Simulation summary

Ag1 Sc1 Se2 (P2₁2₁2₁), (1 0 0)-oriented surface, 4.0 Å thick film by HSE06 hybrid DFT -> calculated smallest direct gap 2.945 eV
Ac4 Cl5 Co1 (Immm), (1 0 0)-oriented surface, 8.0 Å thick film by HSE06 hybrid DFT -> calculated smallest direct gap 0.444 eV
ordered Mg₀.₅Cd₀.₅Te (Pmn2₁), (1 1 0)-oriented surface, 11.9 Å thick film by HISS -> calculated smallest direct gap 2.927 eV
calcium wolframate (CaWO₄) (I4₁/a), (1 0 1)-oriented surface, 9.5 Å thick film by DFT (PBEsol) -> calculated smallest direct gap 4.309 eV
P1 S4 Sr1 (P-1) by HSE12 -> calculated smallest direct gap 3.915 eV, hole mass (harmonic mean over directions) 1.079 m_e
O4 Rh1 Ta1 (P2/c), (0 0 1)-oriented surface, 5.1 Å thick film by GW (G0W0@r²SCAN) -> calculated smallest direct gap 2.430 eV
MgGaAs (C2) by rMGGAC (remark: doubtful) -> calculated smallest direct gap 1.216 eV
ordered In₀.₈Al₀.₂P₀.₈Sb₀.₂ (Cm), (11-20)-oriented surface, 6.3 Å thick film by r²SCAN+D3(BJ) -> calculated smallest direct gap 0.730 eV